Calculated properties

trigonal PtSn₂S₃Se₃ (P3m1)
functional: rVV10
elastic stiffness constant C44: 11.30 GPa
ν_VRH: 0.281